Simulation summary

crystal & case & method & remark & energy change on moving the solute from a substitutional site in bulk CoSi to the most stable segregation site [eV] \\
\hline
C substituting for Si at the coincidence interface of B20 CoSi(001) with O-terminated α-quartz SiO2(0001) & one solute atom per 1.54 nm², matched at 8:7 surface cells, rotated by 0°, SiO2 strained by 2.9% and 1.8% & r2SCAN & not checked against measurements; an idealized interface, with no sites tried inside the SiO2; the partner has distorted; the host has moments that may be an artifact; the interface was relaxed in a higher electronic state; the solute relaxes over 1 Å off that site & -2.04 \\
Cl substituting for Si at the coincidence interface of B20 CoSi(001) with Ta-terminated WC-type TaN(0001) & areal solute density 1/1.54 nm⁻², commensurate 8:21 surface cells, θ = 0°, ε(TaN) = -0.5%, -1.5% & r2SCAN & not checked against measurements; an idealized interface, with no sites tried inside the TaN; the host has moments that may be an artifact; the interface was relaxed in a higher electronic state & -2.25 \\